DFT results

r2SCAN+rVV10 on r2SCAN geometries predicts that an added Pd atom in a-SiCN:H (H content 39 at.%) (charge +2, Fermi level at mid-gap, mean over cells' lowest sites) (remark: not checked against measurements; the glass is a bond-switching model; the glass settled further in some cells) has a solution energy referenced to bulk Pd of 4.04 eV and a solution energy referenced to the isolated Pd atom of -0.40 eV.

rev-vdW-DF2 predicts that an ordered monolayer of the amine C8H19N (R-NH2 → RNH2*, R = octyl) on clean Ni(111) (5.5 molecules per nm², 2 per cell) (remark: not checked against measurements) has a work function of the bare surface of 5.38 eV.

r2SCAN+rVV10 gives the etch step (*C)2(*CH)CH + H2O(g) → (*C)2CH(OH) + *CH2 (H2O breaking the C-C dimer bond) on H-terminated diamond(100)-(2×1), one H per dimer atom (1.01 nm² cell) (remark: charges from the smooth valence density) a sum of the Bader charges of the atoms from the gas phase (products adsorbed) of -0.46 e.

r2SCAN+rVV10 + transition-state theory with a kT/h prefactor gives an ordinary bond between two As atoms in the near-interface region of Al2O3 on (001)-oriented, As-terminated In0.5Ga0.5As (1.2 Å into the In0.5Ga0.5As from interface 1, the upper As-terminated (001) face of In0.5Ga0.5As against Al2O3, total charge 0, reaction: among the atoms of As-As + HCl, a step that breaks As-As and As-H and forms As-As and As-H) (remark: one path at one site in one model; a more direct path may be much lower; not checked against measurements) a log10(k_forward [s⁻¹]), ZPE included, at 125 °C of -6.5, a log10(k_forward [s⁻¹]), ZPE included, at 400 °C of 1.7, a log10 k_−1 (k_−1 in s⁻¹, reverse step, ZPE-corrected) at 125 °C of -16.0 and a log10 k_−1 (k_−1 in s⁻¹, reverse step, ZPE-corrected) at 400 °C of -4.0.

LAK on r2SCAN geometries gives Se-substituted GaAlAs2 (P-4m2, 1.56% of As atoms replaced, dopant density 3.4×10²⁰ cm⁻³) (ordered alloy, periodic array of neutral dopants, at the undoped r2SCAN lattice, no spin-orbit coupling) (remark: not checked against measurements) a height of the Fermi level above the conduction band bottom for rigid-band doping of the pure crystal to the same free-electron density of 0.314 eV and a rigid-band density of states at the Fermi level of the undoped host at the same electron concentration of 3.6e+21 per eV per cm³.

PBEsol gives the band of the Ir-C stretch of CH2 bonded to C and Ir (one mode per cell) at the reacting site after the step Ru(EtCp)2 → C14H17Ru* + H* (Ru(EtCp)2 dissociates at a C-H bond of an ethyl's CH3) on Ir(111), with a quarter layer of O in fcc hollows (2×2) (1.0 nm² cell) (remark: not checked against measurements; the product may have lower forms) an IR intensity per cell with the field normal to the surface of 0.0 km/mol.

PBEsol ΔSCF on r2SCAN+rVV10 geometries predicts that an F atom (bonded to Si of the surface; F-surface Si 1.57 Å; one of 2 alike) of reacted ClF3 (split into Cl (on Si), 2 × F (on Si) and Cl2FSi (with Cl2Si from the slab, with no bond to the surface)) on fully Cl-covered Si(111) (one terminal Cl per top Si) (coverage 0.87 per nm²) (remark: other products may be lower) has an EB(F 1s) (adsorbate-free surface E_vac = 0, calibrated to one experimental line) of 692.53 eV.

PBEsol gives Cl diffusion along the coincidence interface of Mo(110) with bcc Ta(110) (matched at 9:8 surface cells, rotated by 19.5°, Ta strained by 1.1% and 1.1%) (remark: the same calculation in r2SCAN missed its lab check; an idealized interface; metastable, as the host can rebuild around the defect; the defect probably lies lower away from the interface; an atom of the conductor has entered the other material) an interstitial or interstitialcy Cl defect energy, with the most stable Cl state there as zero of 3.17 eV.